Computed values

SrNi₂Ge₂ (101) surface (I4/mmm, #139), 11.5 Å thin film by WC (remark: doubtful: it includes the strain energy of another functional's geometry) => surface energy 1.17 J/m2
VTaO₄ (100) surface (Cmmm, #65), 13.2 Å thin film by LDA (remark: doubtful: it includes the strain energy of another functional's geometry) => surface energy 1.31 J/m2